formula  space group  case  method  remark  result
SrSnO₃ (strontium stannate)  C222₁  neutral Sr-site vacancy (5-fold site), 40 atoms per supercell  LDA  -  total spin moment per cell 1.999 μB; highest spin magnetic moment among all atomic sites 0.423 μB
Sc4BiTeSe2  I-4m2  -  GGA-PBEsol  -  formation energy from the elements -1.27 eV/atom
cadmium hafnium fluoride CdHfF₆  Fm3̄m  (001) surface, 12.6 Å thick film  HISS+SOC  -  calculated direct band gap 8.584 eV
zirconium copper arsenide Zr₆CuAs₂  P6̄2m  -  GGA-PBEsol  -  density of states within about 0.2 eV of the Fermi energy 0.933 states/eV per atom; Hill shear modulus 68.63 GPa; Young's modulus (Voigt–Reuss–Hill average) 175.4 GPa; elastic stiffness constant C11 220.3 GPa; elastic stiffness constant C12 93.13 GPa; elastic stiffness constant C13 90.70 GPa
titanium aluminum nitride TiAlN  I4̄m2  Zr dopant on a Ti site, substituted fraction x = 1/10  LDA  -  density of states within about 0.4 eV of the Fermi energy 0.546 states/eV per atom
intermetallic Pd₅Au₄Ag₂  P1̄  Li dopant on an Ag site, substituted fraction x = 1/6  GGA-PBEsol  -  substitutional energy -0.96 eV
In4GaP4Sb  Imm2  (010) surface, 8.4 Å film  LDA  -  calculated direct band gap 0.487 eV
intermetallic NbV₂Al  Fm3̄m  Ti dopant on a Nb site, substituted fraction x = 1/8  r²SCAN  doubtful  total spin moment per cell 0.000 μB; highest spin magnetic moment among all atomic sites 2.095 μB